r²SCAN+U predicts that Li2FeF5 (Cm) has a ΔE_f of -2.87 eV per atom.
hybrid DFT (HSE06) predicts that NaTlO2 (R-3m, No. 166) has a ΔE_f of -1.01 eV per atom.
r²SCAN+rVV10 gives V2O5 (P321, No. 150) a ΔE_f of -2.41 eV per atom. In experiments on V2O5 (Pmmn), the formation enthalpy is -373 kcal/mol (298 K).
DFT (r2SCAN) predicts that NaBaP (P4/nmm, No. 129) has a ΔE_f of -0.96 eV per atom.